First-principles data

trigonal W4V2CN [P-3m1] by HSE06 -> calculated bandgap 0.0 eV